First-principles data

formula & symmetry & method & computed direct gap Eg^dir [eV] & bandgap calculated with spin–orbit coupling (SOC) [eV] & ρ_calc [g/cm3] & E_hull (compound itself excluded from the hull) [meV per atom] \\
\hline
strontium tin oxide (SrSn2O3) & #62 & HSE06+D3 & 2.20 & 2.12 & 5.51 & 166 \\